At the DFT (r2SCAN) level, a Zn atom (with a share of the trapped electrons; neighbours O at 1.93, 1.99 and 2.12 Å; nearest metal In at 2.69 Å; 2.92 Å from the defect) at interstitial H (charge -1; as a hydroxyl; nearest metals Ga at 2.5 Å, In at 2.6 Å, Zn at 2.8 Å, Zn at 2.9 Å and In at 3.1 Å) in a-InGaZnO4 (remark: a learned potential made the glass; it may ionize in a larger cell; metals trap two of the electrons, and in HSE06 such forms are almost never as stable as charge +1) shows a Δn_s in the atomic sphere relative to the same atom without the defect of 0.07.